Computed values

| Crystal | Symmetry | Case | Functional | Result |
|---|---|---|---|---|
| Y2ScAu | Imm2 | - | LDA (VWN) | density of states within about 0.2 eV of the Fermi energy 1.076 states/eV per atom; mean Fermi speed 2.529 10⁵ m/s |
| Mg4AgGa5 | P4/mmm | (110) surface, 6.3 Å film | DFT-r2SCAN | density of states within about 0.2 eV of the Fermi energy 0.413 states/eV per atom |
| SrPdAgSi2 | I-4m2 | - | DFT-PBEsol | density of states within about 0.2 eV of the Fermi energy 0.434 states/eV per atom; Voigt–Reuss–Hill shear modulus 47.24 GPa; isotropic Young's modulus in the Voigt–Reuss–Hill (VRH) scheme 122.1 GPa; elastic constant C11 159.6 GPa; elastic constant C12 47.62 GPa; elastic constant C13 77.78 GPa |
| Au3Cu2(001) | Immm | 15.0-Å-thick slab | TM | density of states within about 0.2 eV of the Fermi energy 0.306 states/eV per atom |